Simulation summary

hexagonal MgS in P6_3mc, -1.5% biaxial strain in the (0001) plane by PBEsol → conduction-band effective mass 0.25 m₀
rhombohedral ordered Sn0.125Si0.875C in R3m, -1.5% uniaxial strain along [0001] by PBE (remark: doubtful: the gap is so narrow that the bands may be inverted) → conduction-band effective mass 0.31 m₀
tetragonal YGa2AlN4 in P-42m by PBEsol → conduction-band effective mass 0.20 m₀
cubic Na2AgSbBr6 in Fm-3m by LAK → conduction-band effective mass 0.29 m₀
CaPbHf2O6 in P4/mmm by PBE (remark: doubtful) → conduction-band effective mass 0.70 m₀
β-Si3N4 in P6_3/m, -0.5% uniaxial strain along [0001] by PBE → conduction-band effective mass 0.50 m₀ [lab value: Si3N4 (amorphous): electron mass 0.5 m_e (film, approximate value)]
monoclinic CaMnO2 in C2/m, -2.4% biaxial strain in the (001) plane by LDA (remark: doubtful) → conduction-band effective mass 1.12 m₀
ZrTiO4 in I-4m2 by PBE → conduction-band effective mass 0.77 m₀
Rb2Au2Ti2PN3 in Fmm2 by PBEsol (remark: doubtful) → conduction-band effective mass 0.67 m₀
monoclinic YLuSi2O7 in C2, -1.6% biaxial strain in the (001) plane by vdW-DF2 → conduction-band effective mass 0.50 m₀
MgSn5O6 in P4mm, +1.5% biaxial strain in the (001) plane by r2SCAN+D3(BJ) → conduction-band effective mass 0.37 m₀
monoclinic ordered SnGe0.5Si1.5N4 in Pm, -1.2% uniaxial strain along [001] by PBE → conduction-band effective mass 0.32 m₀